Formula & Symmetry & Functional & Result \\
\hline
rhombohedral TlAlF$_6$ & R-3, no. 148 & LDA & mean electron effective mass 0.65 electron masses \\
tetragonal Y$_2$ScInN & P4/mmm, no. 123 & HSE06 & calculated band gap 0.00 eV \\